Calculated properties

When argyrodite Li6PO5Cl is calculated with BEEF-vdW (remark: doubtful), the harmonic mean of the directional hole effective masses is 3.613 mₑ.
We ran DFT-PBEsol on a 2D sheet of WMoS3Se (uniaxial strain ε_yy = +1%, y in-plane and ⊥ shortest lattice vector) and found that its harmonic mean of the directional hole effective masses is 0.499 mₑ, its E_strain is 1.193 meV atom⁻¹ and its uniaxial stress (tension positive) is 1.305 N/m.